We ran GGA-PBEsol on SrNi4O8 [R-3m] and found that its density of states within about 0.4 eV of the Fermi energy is 0.647 states/eV per atom, its spin polarization ratio near the Fermi energy is 45.32 % and its maximum atom-resolved spin moment is 0.994 μ_B.

We ran r²SCAN on PtCu2In [I-4m2] and found that its heat of formation is -0.25 eV atom⁻¹.

When CrB [Cmcm] (+1.2% shear strain between [100] and [010]) is calculated with HSE (remark: without LO-TO splitting), the ω_max(Γ) is 845 cm^-1.

We ran HSE on KScSe2 [R-3m] and found that its calculated band gap is 2.32 eV.

We ran HSE on MgCdSnS3 [P3m1] and found that its lattice constant a is 3.881 Å, its lattice constant c is 9.604 Å, its crystal density is 4.661 g cm⁻³, its mean nearest-neighbour distance is 2.714 Å, its minimum first-shell coordination distance d_min of Mg is 2.647 Å and its longest Mg–X distance (X = first-shell neighbor) is 2.667 Å.

When TaNbCTe2 [C2/m] is calculated with r²SCAN+D3(BJ), the density of states within about 0.2 eV of the Fermi energy is 0.219 states/eV per atom.

We ran BEEF-vdW on Mg2Pb4S5Se [Pmm2] and found that its m_e* is 0.27 m_0.

When ZrCu3 [P63/mmc] is calculated with r²SCAN+SOC, the heat of formation is -0.08 eV atom⁻¹.

When Rb2AuH5 [I4mm] (+1.2% biaxial strain in the (001) plane) is calculated with WC, the mean atomic volume is 19.3 Å3/atom.

We ran GGA-PBEsol on CsRbMg2Sb2 [P4mm] (remark: without LO-TO splitting) and found that its ω_max(Γ) is 255 cm^-1.

We ran rev-vdW-DF2 on FrAu3S2 [C2/m] and found that its calculated band gap is 1.81 eV.

We ran revM06 on InAl2P3 [P3m1] (+1% biaxial strain in the (0001) plane) and found that its calculated band gap is 3.35 eV.

We ran LAK on FeGe2 [I4/mcm] and found that its net magnetic moment μ is 0.63 μB per atom.

When Ga2At3 [I41/amd] is calculated with GGA-PBEsol, the calculated band gap is 0.00 eV.

When TaW3N4 [Cmm2] is calculated with r²SCAN+D3(BJ), the density of states within about 0.2 eV of the Fermi energy is 0.439 states/eV per atom.

When Ca2AuMg [P4/mmm] is calculated with optPBE-vdW, the density of states within about 0.2 eV of the Fermi energy is 0.833 states/eV per atom and the mean Fermi velocity ⟨v_F⟩ is 4.696 10⁵ m/s.

We ran r²SCAN on LiAg3TiSe2S2 [Cmm2] and found that its mean bond length at the S site for 5-fold coordination is 2.509 Å.

When V3Mo3Pd2 [R32] is calculated with PET-OMat-S (machine-learned potential), the lowest optical-branch frequency at the BZ center (negative for an imaginary mode) is 79.76 cm^-1.

We ran vdW-DF-cx on ordered Ba0.25Sr0.75Te [Pm-3m] and found that its mean atomic volume is 38.0 Å3/atom.

We ran r²SCAN on V4SiTe8 [F-43m] (remark: doubtful) and found that its heat of formation is -0.44 eV atom⁻¹.

When LiFeBr4 [I-4] is calculated with AM05, the mean atomic volume is 37.0 Å3/atom.

We ran GAM on Cs2SnI3Br [I4mm] and found that its hole conductivity effective mass (directional harmonic mean) is 0.156 m_0.

We ran MACE-MPA-0 (machine-learned potential) on SrNiSn2Ge [I4mm] (remark: without LO-TO splitting) and found that its ω_max(Γ) is 225 cm^-1.

We ran PET-OMat-S (machine-learned potential) on AgGaSn2 [P4/mmm] and found that its heat of formation is 0.03 eV atom⁻¹.